Computed values

4H-SiC, Er atom occupying a Si lattice site, 4H, Si(k) site, q = -1 by HSE06 (partly with r²SCAN force constants) + T-matrix (remark: not checked against measurements; the defect's scattering is probably a little low; a weak resonance can come from the cell's size; from a small supercell, whose images affect the defect strongly) -> resonance frequency for phonon scattering 3.0 THz
zinc-blende AlP (F-43m), Zr on Al's site, charge +1 by PBEsol (partly with r²SCAN force constants) + T-matrix (remark: not checked against measurements; the defect's scattering is probably a little low; a weak resonance can come from the cell's size; from a small supercell, whose images affect the defect strongly) -> resonance frequency for phonon scattering 2.2 THz
zinc-blende BP (F-43m), Sn atom occupying a P lattice site, q = -1 by PBEsol (partly with r²SCAN force constants) + T-matrix (remark: not checked against measurements) -> resonance frequency for phonon scattering 4.1 THz
diamond cubic Si, Ar interstitial, charge-neutral by HSE06 (partly with r²SCAN force constants) + T-matrix (remark: not checked against measurements) -> resonance frequency for phonon scattering 7.7 THz
c-BN, Ni atom occupying a B lattice site, uncharged, 3 unpaired e⁻ by r²SCAN + T-matrix (remark: not checked against measurements; leaves out scattering by the defect's spin or reorientation) -> resonance frequency for phonon scattering 7.3 THz
ZnInGaO4 (R3m), Er atom occupying an In lattice site, ordered structure, neutral charge state by r²SCAN + T-matrix (remark: not checked against measurements; the real, disordered material conducts heat much less well) -> resonance frequency for phonon scattering 1.9 THz
ZB GaAs, Zn interstitial, q = +2 by PBEsol (partly with r²SCAN force constants) + T-matrix (remark: not checked against measurements; the defect's scattering is probably a little low; a weak resonance can come from the cell's size) -> resonance frequency for phonon scattering 3.6 THz
wurtzite AlN, Pt atom occupying an Al lattice site, defect charge -3, Pt relaxes away from the ideal site by HSE06 (partly with r²SCAN force constants) + T-matrix (remark: not checked against measurements; the defect's scattering is probably a little low; a weak resonance can come from the cell's size) -> resonance frequency for phonon scattering 1.9 THz